Calculated properties

| formula | case | functional | ¹⁴N Fermi contact hyperfine constant [MHz] | dipolar hyperfine coupling T of ¹⁴N (A∥ = A_iso + 2T) [MHz] | CQ(¹⁴N) [MHz] | EFG asymmetry parameter η | net unpaired spin inside the atomic Voronoi polyhedron [electrons] | l = 0 projected spin population in the atom's PAW sphere [electrons] |
|---|---|---|---|---|---|---|---|---|
| corundum (Al₂O₃) | (N_O–Cuᵢ) defect complex, charge +1, spin 1/2, about C1 symmetry, nucleus: N with 4 Al at 1.88 to 2.00 Å and 1 Cu at 1.90 Å, part of the defect, 1.9 Å from the atom with the most spin | HSE06 | 13.4 | 9.08 | 1.90 | 0.54 | 0.164 | 0.007 |